First-principles data

formula & symmetry & system & method & result \\
\hline
K2InFeF6 & Fm-3m & - & PBE+U & lattice constant a 9.038 Å \\
hexagonal WVAs2Cl2 & P-6m2, no. 187 & at p = 4 GPa & PBE+D3(BJ) & density of states within about 0.2 eV of the Fermi level 0.594 states/eV per atom \\